## Ge3Si2C [P3m1]
r2SCAN results
lattice parameter a: 3.693 Å
lattice constant c: 18.49 Å

## ScPt2Ga7 [Fmmm], Sn substituting for Ga (12-fold site), 1 in 21
r²SCAN+rVV10 results
density of states within about 0.4 eV of the Fermi energy: 0.254 states/eV per atom

## KMnSb(100) slab [P4/nmm, No. 129], t_film = 4.5 Å
PBEsol results
remark: not the ground state
surface energy γ: 0.42 J m⁻²

## Zr2AlC(11-20) slab [R-3m, No. 166], t_film = 4.9 Å
HSE06 results
vacuum work function: 3.46 eV

## ScCoP [Pnma], (010) surface, 5.6 Å film
HISS results
vacuum work function: 3.65 eV

## WMoSe4 [R3m, No. 160], V_Mo[0], 24-atom host supercell, chemical potentials taken from the elemental phases
r²SCAN+rVV10 results
ΔEf: 5.64 eV

## KPdH [Cmcm], neutral K vacancy, 36-atom cell
LDA results
remark: doubtful: the moment doesn't fit the electron count, so bands are partly filled on this k-mesh
net spin magnetisation per cell: 0.659 μ_B
largest local magnetic moment (spin contribution): 0.088 μ_B

## Ca2Au6Sb, slab model of the (10-10) surface, about 11 Å thick, orientation given in the ordered crystal's axes, with silver in place of the outermost gold
HSE12s results
density of states within about 0.2 eV of the Fermi energy: 0.366 states/eV per atom

## Y2PdGa [P4/mmm, No. 123], Ge_Ga, on 1 of 8 sublattice sites
r2SCAN results
lattice parameter a: 3.503 Å
lattice constant c: 7.218 Å
average distance from the dopant site to its 8 nearest neighbors: 3.075 Å
lattice volume change on a per-atom basis: -0.026 %

## CdZn4SeTe4 [Cm, No. 8], V_Te[0] (site 4 of 4), 30-atom host supercell, chemical potentials taken from the elemental phases
HSE06 results
ΔEf: 3.29 eV

## Sr2GeO4 [I4/mmm, No. 139]
HSE06 results
average volume per atom: 13.0 Å³/atom

## Ba3Ga2 [P4/mbm, No. 127], H_i[0], 40-atom supercell
HSE06 results
density of states within about 0.4 eV of the Fermi energy: 0.891 states/eV per atom

## ScAgZnAl(110) slab [F-43m, No. 216], t_film = 4.5 Å
PBEsol results
density of states within about 0.2 eV of the Fermi energy: 0.986 states/eV per atom

## Y2Rh3Si [R-3m, No. 166], V_Si[0], 24-atom host supercell, chemical potentials taken from the elemental phases
r²SCAN+D3(BJ) results
ΔEf: 3.75 eV

## Al3BP3As [Pmm2, No. 25], Si_P (next to 2 Al and 2 B), on 1 of 12 sublattice sites
evGW@r²SCAN results
theoretical maximum bandgap in the neighbourhood of the Fermi energy: 0.547 eV
theoretical energy separation between the highest filled and lowest empty states: 0.547 eV

## AgCu5 [P4/mmm, No. 123]
r²SCAN+SOC results
average volume per atom: 12.5 Å³/atom